DFT results

trigonal AlCNSi (space group P3m1, no. 156) by r²SCAN -> elastic stiffness constant C44 127.9 GPa, Poisson's ratio (Voigt–Reuss–Hill average) 0.207, polycrystalline longitudinal sound velocity 11.50 km/s, transverse wave speed c_T in a polycrystalline solid 6.989 km/s, θ_D from the mean sound velocity 1054 K
Cs2SnF6 (space group P-3m1) by GGA-PBEsol -> E_f -2.79 eV/atom
rhombohedral Cu2NiPd (space group R-3m, no. 166) by HSE (remark: doubtful: it includes the strain energy of another functional's geometry) -> E_f -0.06 eV/atom
triclinic InSe3Sn (space group P-1, no. 2), (001)-oriented surface, 21.6 Å thick by GGA-PBEsol -> surface energy σ 0.39 J/m²
monoclinic C5Zr6 (space group C2/m, no. 12), boron replacing carbon (site 1 of 3), 1 of 15 replaced by GGA-PBEsol -> density of states within about 0.4 eV of the Fermi energy 0.300 states/eV per atom
orthorhombic Mo2STe3 (space group Pmn2_1, no. 31), two-dimensional (2D) nanosheet, 1L nanosheet by r2SCAN+rVV10 -> E_f -0.39 eV/atom
rhombohedral Al4Rh3 (space group R-3m, no. 166), (0001)-oriented surface, 20.2 Å thick by GGA-PBEsol -> surface energy σ 1.64 J/m²
tetragonal FeIr6Pt (space group P4/mmm, no. 123), neutral vacant iridium site (next to 8 Ir and 4 Pt), 32-atom host supercell by r²SCAN -> density of states within about 0.4 eV of the Fermi energy 1.002 states/eV per atom, spin polarization near the Fermi level 9.88 %, total spin moment m_s of the cell 12.83 μB, max. atomic spin moment m_s 3.233 μB
orthorhombic Ag2BiIn4SbTe4 (space group C222, no. 21) by PET-OMat-S (machine-learned potential) -> E_f -0.20 eV/atom
wolframite-type ScTaO4 (space group P2/c), C substituting for O (next to 2 Sc and 1 Ta), 1 in 16 by AM05 -> total spin moment m_s of the cell 2 μB, max. atomic spin moment m_s 1.358 μB
orthorhombic Al4NiRh2Ru (space group Amm2, no. 38), neutral nickel antisite on the rhodium site (site 1 of 2), supercell size: 32 atoms, reference: pure elements by LDA (remark: doubtful: it includes the strain energy of another functional's geometry) -> E_form 1.19 eV
tetragonal Co2NiPd2 (space group I4mm, no. 107) by HSEsol -> magnetic moment per atom 1.09 Bohr magnetons per atom
monoclinic Cu2HfSe3 (space group P2_1/m, no. 11) by MACE-MPA-0+D3(BJ) (machine-learned potential) (remark: without LO-TO splitting) -> highest optical phonon frequency at Γ 240 1/cm
Sc2RuNi (space group P4/mmm), (110) surface, 6.7 Å film by HSE (remark: doubtful: it includes the strain energy of another functional's geometry) -> surface energy σ 1.99 J/m²
tetragonal Cu3Ge4La2Pt (space group P-4m2, no. 115), neutral vacant germanium site (site 1 of 3), supercell size: 30 atoms, reference: pure elements by SG4 (remark: doubtful: it includes the strain energy of another functional's geometry) -> E_form 1.74 eV
Ta3Al, (010) film, about 10 Å thick (on the ordered crystal's own axes) by HSE -> theoretical band gap 0.00 eV
monoclinic Fe2Ni2PdPt2 (space group C2/m, no. 12) by r2SCAN+rVV10 (remark: doubtful: it includes the strain energy of another functional's geometry) -> E_f -0.18 eV/atom
rhombohedral Cr7Fe (space group R-3m, no. 166), manganese replacing iron, 1 of 4 replaced by GGA-PBEsol -> lattice parameter a 7.940 Å, c lattice constant 9.744 Å, average bond length at the dopant site (8 nearest neighbors) 2.431 Å, per-atom volume change ΔV/V_0 0.145 %
Na2CuAs (space group Cmcm) by HSEsol -> theoretical band gap 1.24 eV
orthorhombic Cu2GeSe4Sr (space group Ama2, no. 40), indium replacing germanium, with 16.7% indium by LDA -> theoretical largest energy gap near the Fermi level 0.537 eV, theoretical E_LUMO − E_HOMO 0.000 eV
monoclinic As3GaIn6P4 (space group Cm, no. 8), neutral vacant arsenic site (site 1 of 3), 28-atom host supercell by HSE -> theoretical largest energy gap near the Fermi level 0.511 eV, theoretical E_LUMO − E_HOMO 0.000 eV
monoclinic BaO5Sr4 (space group C2/m, no. 12), (010)-oriented surface, 3.7 Å thick by HISS -> theoretical minimum vertical band gap 3.501 eV
cubic NiRhZn2 (space group Fm-3m, no. 225), neutral vacant rhodium site, supercell size: 32 atoms, reference: pure elements by r²SCAN -> E_form 1.06 eV
tetragonal Bi2Cu2O2SSe (space group P4mm, no. 99), two-dimensional (2D) nanosheet, 1L nanosheet by r2SCAN+rVV10 -> E_f -0.56 eV/atom
triclinic AgCr3O8 (space group P-1, no. 2) by HSE -> lattice parameter a 5.085 Å, b-axis length 5.084 Å, c lattice constant 7.209 Å
tetragonal CuTaTi (space group P4/nmm, no. 129) by r²SCAN -> V/N 15.5 A^3/atom
Pd6CuBi (space group P4/mmm), Sb substituting for Bi, 1 in 4 by rev-vdW-DF2 -> density of states within about 0.4 eV of the Fermi energy 0.917 states/eV per atom
orthorhombic Ge4Mo3Si4W (space group Immm, no. 71) by PET-OMat-S (machine-learned potential) -> bulk modulus K 179 GPa
monoclinic Au7Pd3 (space group C2/m, no. 12), neutral gold antisite on the palladium site (next to 10 Au and 2 Pd), 30-atom host supercell by GGA-PBEsol -> density of states within about 0.4 eV of the Fermi energy 0.384 states/eV per atom
Mg2GaPN4 (space group Pmn21) by HSE -> conduction-band effective mass 0.32 m₀
delafossite CuO2Sc (space group R-3m, no. 166), indium replacing scandium, with 14.3% indium by HSE -> lattice parameter a 3.236 Å, c lattice constant 17.11 Å, average bond length at the dopant site (6 nearest neighbors) 2.175 Å, per-atom volume change ΔV/V_0 1.132 %
L21 InNi2Sc, tantalum replacing scandium, 1 of 8 replaced by optB88-vdW -> density of states within about 0.4 eV of the Fermi energy 0.672 states/eV per atom